DFT results

## Cu4ZnHgSn2Se6Te2 [Cm], -1.5% uniaxial strain along [010]
r2SCAN meta-GGA results
distance from tin to the furthest atom in its first coordination sphere: 2.794 Å
average lateral strain: 0.469 %

## tin(II) sulfide (SnS) [Imm2, no. 44], -1% uniaxial strain along [001]
rev-vdW-DF2 results
distance from tin to the furthest atom in its first coordination sphere: 2.908 Å
average lateral strain: 0.310 %